DFT results

La₈Pt₂S₃Se₂Te in C2/m, no. 12, -2.25% biaxial strain in the (100) plane, other dimensions held | r2SCAN | computed band gap: 0.00 eV